Calculated properties

Rb2FeCrF6 (space group I4/mmm); HSE06; theoretical smallest direct band-gap energy Eg,dir 4.31 eV